DFT results

## Cd$_4$SnSe$_5$ in I4/mmm, no. 139, -2% strain applied along the [110] axis
r2SCAN results
average lateral strain: 0.573 %